Ag2AuBr6 in P21/c
functional: r2SCAN+rVV10
average volume of silver atoms by Bader partitioning: 20.6 Å^3
average volume of gold atoms by Bader partitioning: 20.5 Å^3
average volume of bromine atoms by Bader partitioning: 31.6 Å^3

Ba2NdCu3O6 in P4/mmm
functional: r2SCAN+U
average volume of barium atoms by Bader partitioning: 23.8 Å^3
average volume of neodymium atoms by Bader partitioning: 15.3 Å^3
average volume of copper atoms by Bader partitioning: 13.9 Å^3
average volume of oxygen atoms by Bader partitioning: 12.7 Å^3

AgPdPtO4 in Imma
functional: r²SCAN
average volume of silver atoms by Bader partitioning: 19.9 Å^3
average volume of palladium atoms by Bader partitioning: 13.7 Å^3
average volume of platinum atoms by Bader partitioning: 13.0 Å^3
average volume of oxygen atoms by Bader partitioning: 10.9 Å^3

HgPd4F12 in I4/mmm
functional: r²SCAN
average volume of mercury atoms by Bader partitioning: 16.6 Å^3
average volume of palladium atoms by Bader partitioning: 13.5 Å^3
average volume of fluorine atoms by Bader partitioning: 13.9 Å^3

ScAuAl in Pnma
functional: r²SCAN
average volume of scandium atoms by Bader partitioning: 11.6 Å^3
average volume of gold atoms by Bader partitioning: 34.4 Å^3
average volume of aluminum atoms by Bader partitioning: 9.4 Å^3

FeCo2Ge2 in Pmma
functional: r²SCAN
average volume of iron atoms by Bader partitioning: 11.4 Å^3
average volume of cobalt atoms by Bader partitioning: 11.1 Å^3
average volume of germanium atoms by Bader partitioning: 14.9 Å^3

Hf4PS5 in C2/m
functional: r²SCAN
average volume of hafnium atoms by Bader partitioning: 12.7 Å^3
average volume of phosphorus atoms by Bader partitioning: 21.9 Å^3
average volume of sulfur atoms by Bader partitioning: 26.4 Å^3

K4NiF6 in R-3c
functional: r2SCAN+U
average volume of potassium atoms by Bader partitioning: 19.0 Å^3
average volume of nickel atoms by Bader partitioning: 8.7 Å^3
average volume of fluorine atoms by Bader partitioning: 15.5 Å^3

ScZrPd6 in P4/mmm
functional: r²SCAN
average volume of scandium atoms by Bader partitioning: 10.0 Å^3
average volume of zirconium atoms by Bader partitioning: 12.4 Å^3
average volume of palladium atoms by Bader partitioning: 17.4 Å^3

CeAl4 in I4/mmm
functional: r²SCAN
average volume of cerium atoms by Bader partitioning: 23.1 Å^3
average volume of aluminum atoms by Bader partitioning: 20.0 Å^3

BaLaPt2As2 in P-3m1
functional: r²SCAN
average volume of barium atoms by Bader partitioning: 26.1 Å^3
average volume of lanthanum atoms by Bader partitioning: 20.9 Å^3
average volume of platinum atoms by Bader partitioning: 26.0 Å^3
average volume of arsenic atoms by Bader partitioning: 23.5 Å^3

Mg4IrZn2 in R-3m
functional: r²SCAN
average volume of magnesium atoms by Bader partitioning: 6.8 Å^3
average volume of iridium atoms by Bader partitioning: 34.2 Å^3
average volume of zinc atoms by Bader partitioning: 31.6 Å^3